| crystal | symmetry | case | theory | remark | result |
|---|---|---|---|---|---|
| Po | No. 166 | (10-10)-oriented surface, 9.6-Å-thick slab | HSE06 | - | density of states within about 0.2 eV of the Fermi level 0.488 states/eV per atom |
| Mg3La3AuIn2 | P-62m | (10-10) surface, 6.6 Å film | HSE06 | doubtful | density of states within about 0.2 eV of the Fermi level 0.876 states/eV per atom |
| Zr3W3N4 | No. 5 | (1 0 0)-oriented surface, 11.8-Å-thick slab | r2SCAN | - | density of states within about 0.2 eV of the Fermi level 0.439 states/eV per atom |
| AuCu I | - | - | r2SCAN | - | density of states within about 0.2 eV of the Fermi level 0.289 states/eV per atom |
| V11Mo | No. 71 | (0 0 1)-oriented surface, 12.6-Å-thick slab | PBEsol | - | density of states within about 0.2 eV of the Fermi level 1.542 states/eV per atom |
| ReO3 | P6/mmm | (10-10) surface, 15.4 Å film | HSE06 | - | density of states within about 0.2 eV of the Fermi level 0.176 states/eV per atom |
| NbRu2NiAl2 | No. 38 | (0 1 0)-oriented surface, 8.4-Å-thick slab | r2SCAN | - | density of states within about 0.2 eV of the Fermi level 0.566 states/eV per atom |
| Ir2NiCu2Al5 | No. 38 | (0 1 0)-oriented surface, 6.3-Å-thick slab | r2SCAN | - | density of states within about 0.2 eV of the Fermi level 0.289 states/eV per atom |
| Zr2AuZn | No. 123 | (1 1 0)-oriented surface, 6.6-Å-thick slab | MVS | - | density of states within about 0.2 eV of the Fermi level 1.069 states/eV per atom |
| WAl | - | (001) film, film thickness ~12 Å, {100}-oriented with respect to the parent cubic axes, Cu in place of the outermost Al | optB86b-vdW | - | density of states within about 0.2 eV of the Fermi level 1.026 states/eV per atom |
| BaPdP | No. 194 | - | PBEsol | - | density of states within about 0.2 eV of the Fermi level 0.635 states/eV per atom; shear modulus (Hill average) 30.24 GPa; Young's modulus (Hill average) 80.13 GPa; elastic constant C11 133.8 GPa; elastic constant C12 82.24 GPa; elastic constant C13 40.64 GPa |
| MoPt3Pd3 | No. 176 | (0001)-oriented surface, 9.0-Å-thick slab | r2SCAN | - | density of states within about 0.2 eV of the Fermi level 0.841 states/eV per atom |
| InAlBSb3 | No. 44 | (0 1 0)-oriented surface, 8.3-Å-thick slab | r2SCAN+D3(BJ) | - | density of states within about 0.2 eV of the Fermi level 0.120 states/eV per atom |
| Sr5AgO6 | C2/m | (010) surface, 15.8 Å film | HSE06 | - | density of states within about 0.2 eV of the Fermi level 0.225 states/eV per atom |
| Ta4Mo | No. 139 | (1 0 1)-oriented surface, 9.5-Å-thick slab | rMS-RPBEl | - | density of states within about 0.2 eV of the Fermi level 1.034 states/eV per atom |
| SrCaAu2Zn2 | P-3m1 | (11-20) surface, 6.8 Å film | PBEsol | doubtful | density of states within about 0.2 eV of the Fermi level 0.661 states/eV per atom |